Simulation summary

Within r2SCAN+rVV10, Na4PbSi2Se6 (space group C2, monoclinic) is found to have a bulk modulus of 32 GPa.
Within vdW-DF-cx, 2H-WTe2 (space group P63/mmc, hexagonal) is found to have a net magnetic moment μ of 0.0 μB per atom.